Br_i migration in Ni2Si (space group Pnma) (Br kicks out a host Si in its rest configuration, highest-energy saddle point for 3D diffusion, 7×Ni and 2×Si around Br, displaced host Si and Ni) was studied in r2SCAN meta-GGA, where its Bader charge on Br equals -0.46 e and its Bader atomic volume of bromine equals 15.4 Å^3.

A Br atom (bonded to 2 Zn of the surface) of reacted HBr (split into Br (on Zn) and H (on O)) on ZnO(10-10) (wurtzite, clean surface) (at a coverage of 0.75/nm²) was studied in r2SCAN on r2SCAN+rVV10 geometries (remark: other products may be lower), where its ground-state QTAIM charge of Br equals -0.55 e, its QTAIM charge of Br in the presence of the core hole, including the hole's charge equals 0.11 e and its adsorbate's uptake of Bader electrons in response to core ionisation (overstates the charge transfer) equals 0.33.